Simulation summary

spinel MgGa2O4 [Fd-3m], In substituting for Mg, 1 in 4 by MACE-MPA-0+D3(BJ) (machine-learned potential) → substitutional energy 3.46 eV
MgTa2O6 [P42/mnm], Nb substituting for Ta, 1 in 8 by r²SCAN (remark: doubtful: it includes the strain energy of another functional's geometry) → substitutional energy 1.39 eV
calcite-type AlBO3 [R-3c], Zn substituting for B, 1 in 8 by DFT-LDA (remark: doubtful: it includes the strain energy of another functional's geometry) → substitutional energy 6.47 eV
trigonal TiZrHfN$_3$ [P3m1, #156], Sn dopant on a Hf site, 1 out of 4 by DFT-LDA (remark: doubtful: it includes the strain energy of another functional's geometry) → substitutional energy 6.69 eV
Zn5Se2Te3 [F222], I substituting for Te (site 1 of 2), 1 in 9 by PET-MAD-S 1.6 (machine-learned potential) → substitutional energy 0.46 eV
trigonal GaB$_2$AsSb$_2$ [P3m1, #156], Zn dopant on a B site (next to 3 As and 1 Sb), 1 out of 8 by DFT-LDA (remark: doubtful: it includes the strain energy of another functional's geometry) → substitutional energy -1.84 eV
Te5Se4 [P1], Sb substituting for Se (site 2 of 4), 1 in 16 by PET-OMat-S (machine-learned potential) → substitutional energy 0.23 eV
monoclinic SnHfS$_2$Se$_2$ [Pm, #6], La dopant on a Hf site, 1 out of 4 by PET-OMAD-S+D3(BJ) (machine-learned potential) → substitutional energy 0.42 eV
rhombohedral PbSiGe$_2$ [R3m, #160], Sb dopant on a Ge site (next to 1 Pb and 3 Si), 1 out of 14 by r2SCAN+SOC (remark: doubtful: it includes the strain energy of another functional's geometry) → substitutional energy 0.39 eV
trigonal Hf$_3$Se$_4$Te$_2$ [P$\bar{3}$m1, #164], As dopant on a Te site, 1 out of 8 by PBE+D3(BJ) → substitutional energy 0.84 eV
tetragonal TiHf$_2$CN$_2$ [I4mm, #107], Sn dopant on a Ti site, 1 out of 5 by PW91 (remark: doubtful: it includes the strain energy of another functional's geometry) → substitutional energy 5.61 eV
trigonal SnHfO$_4$ [P$\bar{3}$m1, #164], N dopant on an O site (next to 3 Sn), 1 out of 16 by GGA-PBEsol (remark: doubtful: it includes the strain energy of another functional's geometry) → substitutional energy 4.27 eV